{"formula": "Cr3Te4", "sg": "C2/m", "xc": "DFT (PBE)", "calculated Eg [eV]": 0.0}
{"formula": "YTa2C2", "sg": "R-3m", "xc": "DFT (PBE)", "net magnetic moment μ [μB/atom]": 0.0}
{"formula": "KPd3O5", "sg": "Cm", "xc": "HSE06+D3", "formation enthalpy [eV atom⁻¹]": -0.4}
{"formula": "Ba4TlN2", "sg": "R-3m", "xc": "rev-vdW-DF2", "net magnetic moment μ [μB/atom]": 0.0}
{"formula": "KMnSbCl6", "sg": "P312", "xc": "r2SCAN meta-GGA", "formation enthalpy [eV atom⁻¹]": -1.5}
{"formula": "MnFe2N", "sg": "C2221", "xc": "r2SCAN meta-GGA", "formation enthalpy [eV atom⁻¹]": -0.1}
{"formula": "MnTi4N5", "sg": "I4/mmm", "xc": "r2SCAN meta-GGA", "volume [Å^3/atom]": 9}
{"formula": "LiNi2O4", "sg": "Imma", "case": "double counting: following, kelvin: 600", "xc": "PBEsol+DMFT at 600 K", "magnetic-ion contribution to the states at the poorer edge of that gap [%]": 0.0}
{"formula": "CuBrCl5", "sg": "P-1", "xc": "r²SCAN+rVV10", "formation enthalpy [eV atom⁻¹]": -0.3}
{"formula": "Li3Mn2AsTe2", "sg": "P4/nmm", "xc": "r²SCAN+rVV10", "volume [Å^3/atom]": 22}
{"formula": "Li5TaS4Cl2", "sg": "Amm2", "xc": "HSE06 hybrid DFT", "net magnetic moment μ [μB/atom]": 0.0}
{"formula": "NiF3", "sg": "C2/c", "xc": "r²SCAN+U", "spin polarisation of the current along its most favourable direction [%]": 0.0, "largest altermagnetic splitting between spin-up and spin-down bands [eV]": 0.00, "mean altermagnetic spin-splitting energy ⟨ΔE⟩ [eV]": 0.000, "altermagnetic (AM) stabilisation energy ΔE = min(E_non-AM) − min(EAM) [meV per magnetic atom]": -433.8}
{"formula": "SrI2", "sg": "Fd-3m", "xc": "r²SCAN+rVV10", "formation enthalpy [eV atom⁻¹]": -1.9, "experiment": "SrI2 (Pbca): formation enthalpy -566.7 kJ/mol (298 K)"}
{"formula": "Tl2CuVCl6", "sg": "P-3m1", "xc": "r²SCAN+U+rVV10", "calculated Eg [eV]": 0.2}
{"formula": "Ta2Ni3", "sg": "P4/mmm", "xc": "r2SCAN meta-GGA", "formation enthalpy [eV atom⁻¹]": -0.3}
{"formula": "Cs3K3As2", "sg": "P3m1", "xc": "DFT (PBE)", "crystal density [g/cc]": 3.11, "E_compound − E_competing phases [meV atom⁻¹]": 1, "atomisation energy per atom [eV atom⁻¹]": 1.63, "electronic density of states at the Fermi level N(EF) [per eV per atom]": 0.02}